{"compound": "Co3Zn5", "space_group": "Cmmm, no. 65", "method": "r2SCAN meta-GGA", "B_0 [GPa]": 136}
{"compound": "Pd13Ge2", "space_group": "P-1", "system": "(1-21) surface", "method": "r2SCAN+rVV10", "surface energy σ [J m-2]": 1.75}
{"compound": "dicalcium germanide", "space_group": "Pnma, no. 62", "system": "start: r²SCAN, carriers: holes", "method": "G0W0 from r2SCAN, with spin-orbit coupling where it matters, at 300 K", "valence-band density of states mass from G₀W₀ [mₑ]": 0.77}
{"compound": "Sc2Hf3N4", "space_group": "C2/m, no. 12", "method": "r2SCAN meta-GGA", "volume per atom [Å³ per atom]": 12.8}
{"compound": "ordered Ga0.5Al0.5Sb", "space_group": "P-4m2, no. 115", "method": "r2SCAN+rVV10", "low-frequency dielectric constant": 13.6}
{"compound": "disilicon dinitride oxide", "space_group": "Cmc21, no. 36", "method": "DFT (PBEsol)", "high-frequency dielectric constant ε_∞": 3.41, "lowest zone-center optical phonon frequency [1/cm]": 178, "highest zone-centre vibrational frequency including the LO shift [1/cm]": 1197, "mean wavenumber of the polar vibrational modes [1/cm]": 563}
{"compound": "tetragonal caesium azide", "method": "r2SCANh", "ΔH_f [eV atom⁻¹]": -0.16, "measured": "formation enthalpy = -10 kJ/mol"}
{"compound": "Na2Se2O7", "space_group": "P-1, no. 2", "method": "r2SCAN meta-GGA", "G [GPa]": 16, "Young modulus [GPa]": 40}
{"compound": "Y3Al4", "space_group": "Immm", "method": "r2SCAN meta-GGA", "remark": "the magnetic order is undecided", "maximum local magnetic moment [Bohr magnetons]": 0.19, "net magnetization [T]": 0.07, "abs((N_↑ − N_↓)/(N_↑ + N_↓)) at E_F [%]": 22, "ferromagnetic stabilization energy relative to the lowest competing magnetic order [meV per magnetic atom]": 1}
{"compound": "BaSrCu2O4", "space_group": "P4/mmm", "method": "r2SCAN+U", "mean sound velocity (Debye average) [km/s]": 3.68, "maximum speed of sound in any direction [km/s]": 6.73, "minimum acoustic velocity v_min over all propagation directions [km/s]": 2.96, "polycrystalline acoustic impedance [MRayl]": 35.7, "minimum lattice thermal conductivity at 300 K (Cahill model) [W m-1 K-1]": 1.03}
{"compound": "Si2BAs", "space_group": "I-42d, no. 122", "method": "r2SCAN meta-GGA", "ΔH_f [eV atom⁻¹]": -0.09}
{"compound": "KInO", "space_group": "C2/m, no. 12", "method": "HSE06 hybrid DFT", "computed energy gap [eV]": 0.87}
{"compound": "Ba2Zn2Sb2O", "space_group": "P63/mmc, no. 194", "method": "r2SCAN meta-GGA", "ρ_calc [g cm⁻³]": 5.95, "formation energy ΔE_cp relative to the most competing phases [meV/atom]": -58, "cohesive energy (E_coh) [eV atom⁻¹]": 3.47}
{"compound": "Zn4TeSe3", "space_group": "R3m", "method": "r2SCAN+rVV10", "maximum directional lattice thermal conductivity at 300 K from the Boltzmann transport equation with r2SCAN [W m-1 K-1]": 13.11}
{"compound": "CoOs3", "space_group": "Pm-3m, no. 221", "method": "r2SCAN+DMFT at 600 K with a fixed double counting", "remark": "with mostly assumed scattering", "paramagnetic DMFT electronic thermal conductivity at 600 K [W m-1 K-1]": 138.7}
{"compound": "TaSe", "space_group": "R-3m, no. 166", "method": "r2SCAN+rVV10", "magnetic moment [μB per atom]": 0.00}
{"compound": "K2Mn3Br8", "space_group": "R-3m", "method": "r2SCAN+U+rVV10", "volume per atom [Å³ per atom]": 31.1}
{"compound": "Sc2NH", "space_group": "P3m1, no. 156", "method": "r2SCAN+rVV10", "computed energy gap [eV]": 0.00}
{"compound": "Hf4N3", "space_group": "R-3m, no. 166", "method": "anisotropic Eliashberg theory in r2SCAN", "anisotropic Migdal–Eliashberg critical temperature T_c calculated with r²SCAN [K]": 3.4}
{"compound": "Sr6Fe(CN2)2N3", "space_group": "P21212", "system": "(010) surface", "method": "r2SCAN meta-GGA", "ionization potential [eV]": 2.79}
{"compound": "Cu2As", "space_group": "P4/nmm, no. 129", "method": "r2SCAN+rVV10", "ρ_calc [g cm⁻³]": 8.11, "formation energy ΔE_cp relative to the most competing phases [meV/atom]": 3, "cohesive energy (E_coh) [eV atom⁻¹]": 3.77, "DOS at the Fermi level [per eV per atom]": 0.31}
{"compound": "CaZnSi3O8", "space_group": "P-1, no. 2", "method": "HSE06 hybrid DFT", "computed smallest valence-to-conduction band separation at the same k-point [eV]": 6.08}
{"compound": "Ta2Mo(001) slab", "space_group": "I4/mmm, no. 139", "method": "r2SCAN meta-GGA", "surface energy σ [J m-2]": 2.90}
{"compound": "ilmenite-type lithium metaarsenate(0001) slab", "method": "r2SCAN meta-GGA", "ionization potential [eV]": 6.74}